When an N atom (in C6H20N3Sn, which has no bond to the surface; bonded to H, 2 C and Sn; donating an H bond to O; one of 2 alike) of reacted Sn(NMe2)4 (split into C6H20N3Sn (with H2 from the slab, with no bond to the surface) and C2H7N (with H from the slab, with no bond to the surface)) on (111) surface of TiN with a full oxygen overlayer where the next nitrogen layer would lie and hydrogen on every third oxygen atom (adsorbate coverage of 1.08 per nm²) is calculated with RPBE ΔSCF on r2SCAN+rVV10 geometries (remark: its lab check passed, but had no case like this; an idealized termination; other products may be lower; the hole is probably overscreened in this small cell), the core-level N 1s binding energy (from the Fermi level, calibrated to one measured line) is 400.44 eV and the core-level N 1s binding-energy shift (relative to the substrate's own line) is 3.22 eV. When an O atom (of a hydroxyl; neighbours In at 2.17 Å (which has 5 O), In at 2.30 Å (6 O), In at 2.52 Å (6 O); H at 0.992 Å; 0.99 Å from the defect) at interstitial H (charge -1; as a hydroxyl; nearest metals In at 2.6 Å, Ga at 2.7 Å, In at 2.8 Å, In at 2.9 Å and In at 2.9 Å) in amorphous In-Ga-Zn oxide (In:Ga:Zn = 2:2:1) is calculated with LAK on r2SCAN geometries (remark: such values missed their lab check; a learned potential made the glass; the structure isn't a minimum in HSE06; metals trap two of the electrons, and in HSE06 such forms are almost never as stable as charge +1; includes a lasting rearrangement of the glass), the quadrupole coupling C_Q of ¹⁷O is -4.40 MHz and the field-gradient asymmetry η is 0.76. When bis(ethylcyclopentadienyl)ruthenium adsorbed on a full inhibitor layer of acetylacetone (enol) (bound by Hacac + OH* → C5H7O2* + H2O; 2.0 per nm²), less one molecule per cell, on amorphous TiO2 film surface with an areal OH density of 4.1/nm² (1.46 nm² surface unit cell, gas-phase pressure of 10 Pa) is calculated with transition-state theory on ωB97M-V//r2SCAN+rVV10 (remark: not checked against measurements; one patch of a glass that a learned potential made; with estimated vibrations), the log10 of the equilibrium fractional coverage by the intact molecule, ignoring reactions (250 °C) is -4.7. When Au_4 on hydroxylated α-Al2O3(0001) (15.3 bridging OH nm⁻²) (most stable flat-lying geometry) is calculated with r2SCAN+rVV10 (remark: the flat form may be barely stable, or a saddle; the flat form isn't level), the shortest Au-Au distance within the cluster is 2.67 Å, the shortest distance to a surface H atom is 2.31 Å, the net Bader charge on the cluster is -0.10 e, the net Hirshfeld spin moment on the cluster is 0.0 μB and the adhesion energy against the free cluster frozen in this shape (positive if bound) is 1.66 eV. When WO2F2 adsorbed on Si-terminated tetragonal WSi2(112) is calculated with detailed balance with unit sticking on rev-vdW-DF2 (remark: this method missed its lab check on binding energies), the log10 of the desorption rate constant in s⁻¹ (200 °C) is -13.1, the log10 of the desorption rate constant in s⁻¹ (300 °C) is -7.7 and the log10 of the desorption rate constant in s⁻¹ (400 °C) is -3.9. When Na at the B position (NaB) in c-boron phosphide is calculated with r2SCAN with HSE06 band edges (remark: not converged with the cell's size), the transition level above valence band (+1/0) is 0.68 eV, the transition level below conduction band (+1/0) is 1.29 eV, the transition level above valence band (0/-1) is 1.44 eV and the transition level below conduction band (0/-1) is 0.52 eV. We ran rev-vdW-DF2 on the reaction SiH3SiHSiH3* → SiH3SiH* + SiH3* on Mo/Si-terminated tetragonal MoSi2(110) (remark: not checked against measurements; an adsorbate has partly split) and found that its reaction energy (each species adsorbed separately) is 0.05 eV. When the gas-phase dissociative ionization e⁻ + Sb(vinyl)Cl2 → SbCl2⁺ + C2H3 + 2 e⁻ is calculated with B2GP-PLYP-D3(BJ)//ωB97X-D3(BJ) (remark: not checked against measurements), the thermochemical threshold energy at 0 K is 11.12 eV.